Simulation summary

amorphous HfO2 with 6.7 OH per nm², reaction SiMe2(nOct)(NMe2) → SiMe2(nOct)* + NMe2* (SiMe2(nOct)(NMe2) = (dimethylamino)dimethyl(octyl)silane), 2.39 nm² cell, gas at 10 Pa by transition-state theory on ωB97M-V//r2SCAN+rVV10 (remark: r2SCAN+rVV10 missed its lab check on sticking probabilities; includes a rearrangement of the surface; one patch of a glass that a learned potential made; other bonds change too; the product can fall back, so it assumes a further step that takes 1 s; with estimated vibrations) → log10 of the net rate per site in s⁻¹, ignoring competing reactions (150 °C) -11.6, log10 of the net rate per site in s⁻¹, ignoring competing reactions (250 °C) -9.9, log10 of the net rate per site in s⁻¹, ignoring competing reactions (350 °C) -10.3, log10 of the net rate per site in s⁻¹, ignoring competing reactions (450 °C) -11.5
clean (110) surface of tungsten, reaction Hf(MeCp)2Me2 → C14H19Hf* + H* (by C-H scission; Hf(MeCp)2Me2 = dimethylbis(methylcyclopentadienyl)hafnium) at a full inhibitor layer of bis(dimethylamino)dimethylsilane (bound by SiMe2(NMe2)2 → SiC4H12N* + C2H6N*; 1.3 per nm²), in-plane cell area 1.48 nm², pressure of the gas 10 Pa by transition-state theory on optB88-vdW//r2SCAN+rVV10 (remark: not checked against measurements; assumes that the H is carried off; the inhibitors move aside, over an unknown barrier; with estimated vibrations) → log10 of the net rate per site in s⁻¹, ignoring competing reactions (150 °C) -9.6, log10 of the net rate per site in s⁻¹, ignoring competing reactions (250 °C) -8.4, log10 of the net rate per site in s⁻¹, ignoring competing reactions (350 °C) -7.5
clean (111) surface of copper, reaction Ru(dmpd)2 → C14H21Ru* + H* (by C-H scission; Ru(dmpd)2 = bis(2,4-dimethylpentadienyl)ruthenium) at a full inhibitor layer of butanethiol (bound by BuSH → C4H9S* + ½ H2; 6.1 per nm²), in-plane cell area 1.48 nm², pressure of the gas 10 Pa by transition-state theory on rev-vdW-DF2//r2SCAN+rVV10 (remark: not checked against measurements; a surface atom is drawn up, over an unknown barrier; from a constrained structure, not a true saddle; the final products' energy is unknown; with estimated vibrations) → log10 of the net rate per site in s⁻¹, ignoring competing reactions (150 °C) -54.6, log10 of the net rate per site in s⁻¹, ignoring competing reactions (250 °C) -44.3, log10 of the net rate per site in s⁻¹, ignoring competing reactions (350 °C) -37.3
bare TiN(100), reaction [C4H9S]* + TiBr4 → Br* + [C4H9S]TiBr3 at a full inhibitor layer of butanethiol (bound by BuSH → C4H9S* + ½ H2; 5.6 per nm²), less one molecule per cell,, 1.78 nm² cell, gas at 10 Pa by transition-state theory on r2SCAN+rVV10 (remark: not checked against measurements; from a constrained structure, not a true saddle; in the adsorbed product the ligand only bridges to the surface; other bonds change too; the reference layer relaxed to a lower form; with estimated vibrations) → log10 of the net rate per site in s⁻¹, ignoring competing reactions (250 °C) -14.8, log10 of the net rate per site in s⁻¹, ignoring competing reactions (400 °C) -11.8, log10 of the net rate per site in s⁻¹, ignoring competing reactions (550 °C) -9.8
clean (0001) surface of ruthenium, reaction CH3S* + H2 → MeSH + H* at a full inhibitor layer of methanethiol (bound by MeSH → CH3S* + ½ H2; 6.3 per nm²), in-plane cell area 1.57 nm², pressure of the gas 10 Pa by transition-state theory on r2SCAN+rVV10 (remark: this method missed its lab check on layers' densities and losses; the loss may only thin the layer) → log10 of the net rate per site in s⁻¹, ignoring competing reactions (150 °C) -9.0, log10 of the net rate per site in s⁻¹, ignoring competing reactions (250 °C) -6.0, log10 of the net rate per site in s⁻¹, ignoring competing reactions (350 °C) -3.9, log10 of the net rate per site in s⁻¹, ignoring competing reactions (450 °C) -2.4
amorphous SiO₂ with 4.1 OH/nm², reaction O-H* + Ir(MeCp)(chd) → O-Ir(MeCp)(chd·H)* (Ir(MeCp)(chd) = (1,3-cyclohexadiene)(methylcyclopentadienyl)iridium), in-plane cell area 1.45 nm², pressure of the gas 10 Pa by transition-state theory on optB88-vdW//r2SCAN+rVV10 (remark: r2SCAN+rVV10 missed its lab check on sticking probabilities; one patch of a glass that a learned potential made; the product can fall back, so it assumes a further step that takes 1 s; the saddle may be that of another motion; the slab has a lower form; with estimated vibrations) → log10 of the net rate per site in s⁻¹, ignoring competing reactions (150 °C) -0.9, log10 of the net rate per site in s⁻¹, ignoring competing reactions (250 °C) -3.4, log10 of the net rate per site in s⁻¹, ignoring competing reactions (350 °C) -5.3, log10 of the net rate per site in s⁻¹, ignoring competing reactions (450 °C) -6.7